Computed values

[MACE-MPA-0 (machine-learned potential)] PtNbMn₄C₂ (Immm, No. 71): incompressibility = 191 GPa
[r²SCAN+rVV10] Mo₅W₄Nb (P4/mmm, No. 123) (remark: doubtful): electronic density of states near the Fermi level (within about 0.2 eV) = 0.577 states/eV per atom
[MACE-MPA-0 (machine-learned potential)] In₂Ag₂Au₇ (C2/m, No. 12): mean atomic volume = 20.0 Å3/atom
[PBEsol] Ni₅Pt₄ (C2/m, No. 12), AFM, alternating (010) planes (remark: doubtful: the run may have ended in a false, metastable or unconverged electronic or spin state): crystallographic density Dx = 15.78 g cm⁻³, average nearest-neighbour interatomic distance = 2.568 Å